Calculated properties

Q: What does GGA-PBE give for monoclinic BaNaP₆ (space group Cm)?
A: The a is 9.553 Å, the b-axis length is 7.081 Å and the c is 6.135 Å.

Q: What does r²SCAN give for tetragonal Ag₃In₂Sn (space group P4/mmm)?
A: The a is 3.086 Å and the c is 13.14 Å.

Q: What does r²SCAN give for Cl incorporated on the F sublattice in cubic rubidium hexafluorosilicate (space group Fm-3m) (1/24 substitution) (remark: doubtful)?
A: The a is 8.479 Å and the mean nearest-neighbor distance d_NN of the dopant site is 2.252 Å.

Task: estimate the GGA-PBEsol result for In2Ga2GeO8 (space group P1).
Answer: a 3.141 Å, b-axis length 6.548 Å and c 8.122 Å

Measurements on BaPtSb (P-6m2) find a = 4.535, c = 4.884 Å (ordered AlB2 type).
Q: What does GGA-PBEsol give for hexagonal BaPtSb (space group P-6m2)?
A: The a is 4.534 Å, the c is 4.850 Å, the density is 8.733 g cm⁻³, the average nearest-neighbor distance is 2.935 Å and the mean bond length at the Ba site for 12-fold coordination is 3.569 Å.

Q: What does rVV10 give for monoclinic WMoO₆ (space group Pm)?
A: The a is 3.875 Å, the b-axis length is 3.746 Å, the c is 7.291 Å, the density is 6.062 g cm⁻³, the average nearest-neighbor distance is 1.791 Å and the β (conventional cell) is 103.4 degrees.

Task: estimate the GGA-PBE result for TiPtSi2 (space group Pmn21).
Answer: a 3.566 Å, b-axis length 5.519 Å and c 6.310 Å

Task: estimate the GGA-PBEsol result for Nb incorporated on the Ti sublattice (6-fold site) in monoclinic hafnium titanate (space group Cm) (16.7% Nb-doped).
Answer: a 12.72 Å, b-axis length 3.891 Å, c 6.739 Å, ⟨d⟩ from the doped site to its 6 NNs 2.021 Å and relative change in volume per atom 1.176 %